Cu (Fm-3m), pair of substitutional molybdenum (replacing copper) and interstitial nitrogen atoms, supercell of 108 sites, pair distance 1.84 Å, 4 shared host neighbours, N with 5 neighbouring Cu | PBEsol on rescaled r²SCAN geometries (remark: not checked against measurements) | binding energy (positive if they attract) 1.342 eV
Al (Fm-3m), N_i–N_i defect pair, 108-site supercell, N–N distance 2.55 Å, 2 shared host neighbors, each N coordinated by 4 Al | RPBE on rescaled r²SCAN geometries (remark: not checked against measurements; takes r2SCAN's k-mesh correction, which is too large for this functional; the interaction reaches far, so further shells and periodic images may matter) | binding energy (positive if they attract) -0.321 eV